r2SCAN+U run on MnTiO4 (space group P4/m) finished: shear modulus = 47 GPa, Young's modulus (Y) = 127 GPa
r²SCAN run on V2MgRb2Cs4PoO8 (space group P-3m1, No. 164) finished: shear modulus = 13 GPa, Young's modulus (Y) = 34 GPa
r²SCAN run on Cu4Ni9V3 (space group P21/m, No. 11) finished: shear modulus = 91 GPa, Young's modulus (Y) = 239 GPa
r²SCAN run on CaPd3S4 (space group Pm-3n) finished: shear modulus = 34 GPa, Young's modulus (Y) = 93 GPa
GGA-PBEsol run on Al4RhRa (space group Pmma, No. 51) finished: shear modulus = 36 GPa, Young's modulus (Y) = 89 GPa
r²SCAN run on Y6WO12 (space group R-3) finished: shear modulus = 73 GPa, Young's modulus (Y) = 190 GPa
r²SCAN run on ZnCo2V (space group Fm-3m, No. 225) finished: shear modulus = 108 GPa, Young's modulus (Y) = 271 GPa
r2SCAN+rVV10 run on TiTa2Si6 (space group C222) finished: shear modulus = 152 GPa, Young's modulus (Y) = 358 GPa